HSE06 hybrid DFT predicts that the (001) surface of Ba4PbAt4 (space group C2/m) (t_film = 10.6 Å) has an ionisation energy of 3.43 eV.
vdW-DF gives a 2D sheet of ordered Hf0.6Ti0.4S0.8Se1.2 (space group Cm) (1L nanosheet) an ionisation energy of 5.59 eV.
r2SCAN meta-GGA predicts that P_As (site 2 of 2) in a sheet of As2S2Se (1-in-8 replacement) (remark: doubtful) has an ionisation energy of 5.82 eV.
r2SCAN meta-GGA gives the (11-20) surface of ordered Sc0.25In0.25Al0.5N (space group P3m1) (t_film = 6.6 Å) an ionisation energy of 4.99 eV.
HSE06 hybrid DFT predicts that the (100) surface of Mg2SnSiP4 (space group I-4) (14.5 Å film) has an ionisation energy of 5.31 eV.
r2SCAN meta-GGA predicts that the (11-20) surface of 3R-ScCuO2 (t_film = 8.0 Å) has an ionisation energy of 4.15 eV.
vdW-DF-C09 predicts that a 2D sheet of ordered Hf0.4Zr0.6S1.4Se0.6 has an ionisation energy of 6.12 eV.
HSE06 hybrid DFT gives the (010) surface of Ba3Sc2Bi4 (space group C2/m) (4.9 Å film) an ionisation energy of 3.87 eV.